Simulation summary

compound & space group & system & method & result \\
\hline
Ca$_{2}$MgScAlSiO$_{8}$ & No. 11 & - & HSE & calculated E$_{gap}$ 6.39 eV \\
thallium cadmium trichloride (TlCdCl$_{3}$) & No. 62 & - & r2SCAN+rVV10 & total magnetic moment per atom 0.00 μB/atom \\
BaW$_{2}$O$_{6}$ & No. 12 & (111) slab & r2SCAN+U & ionization potential 4.98 eV \\
Ti2Ni3Si & P63/mmc & - & r²SCAN & ΔH$_{f}$ -0.64 eV per atom \\
Cs$_{4}$SnGeSi$_{2}$ & No. 15 & - & r2SCAN+rVV10 & total magnetic moment per atom 0.00 μB/atom \\
Ca4WSb4O13 & P4/m & - & HSE & calculated direct band gap 2.51 eV \\
Ti$_{7}$N$_{8}$ & No. 42 & - & r²SCAN & V/N 10.0 Å³/atom \\
CaMgBe4N4 & P-3m1 & - & HISS & HISS-predicted energy gap 3.56 eV; calculated HISS minimum direct gap minus fundamental gap 1.19 eV \\
Ba7Ge2S6 & Imm2 & - & r²SCAN & bulk modulus K 38 GPa \\
vanadium dioxide fluoride (VO$_{2}$F) & No. 12 & - & r2SCAN+rVV10 & V/N 14.7 Å³/atom \\
Gd3GaO & Pm-3m & (110) surface & r²SCAN & surface formation energy 1.08 J m-2 \\
HfZrFe4Si2 & P4/mmm & (111) surface, no spin & r²SCAN & surface formation energy 2.84 J m-2 \\